{"compound": "monoclinic Ce1 Na2 S6 Sb2", "space_group": "C2/m", "method": "r2SCAN+rVV10", "VB1–VB2 splitting [eV]": 0.29}
{"compound": "C18H21O6P", "space_group": "P1", "method": "r2SCAN+rVV10", "VB1–VB2 splitting [eV]": 0.69}
{"compound": "KSrYWO6", "space_group": "F-43m", "method": "DFT-r2SCAN", "VB1–VB2 splitting [eV]": 0.00}
{"compound": "tetragonal potassium tetraperoxoniobate(V)", "space_group": "I-42m", "method": "DFT-r2SCAN", "VB1–VB2 splitting [eV]": 0.10}
{"compound": "orthorhombic Cs1 F7 Sc2", "space_group": "Cmmm", "method": "DFT-r2SCAN", "VB1–VB2 splitting [eV]": 0.11}
{"compound": "orthorhombic distrontium stannate", "space_group": "Pbam", "method": "DFT-r2SCAN", "VB1–VB2 splitting [eV]": 0.00}
{"compound": "monoclinic iron tetraphosphide", "space_group": "C2/c", "method": "DFT-r2SCAN", "VB1–VB2 splitting [eV]": 0.43}
{"compound": "Tl3HgZn2F9", "space_group": "P-3m1", "method": "DFT-r2SCAN", "VB1–VB2 splitting [eV]": 0.00}
{"compound": "SmOF", "space_group": "R-3m", "method": "DFT-r2SCAN", "VB1–VB2 splitting [eV]": 0.47}
{"compound": "AlSb", "space_group": "P42/mnm", "method": "r2SCAN+rVV10", "VB1–VB2 splitting [eV]": 0.00}
{"compound": "monoclinic Ca1 F6 Ge2", "space_group": "C2/c", "method": "DFT-r2SCAN", "VB1–VB2 splitting [eV]": 0.38}
{"compound": "rhombohedral Br8 Ca1 Rb6", "space_group": "R-3", "method": "r2SCAN+rVV10", "VB1–VB2 splitting [eV]": 0.00}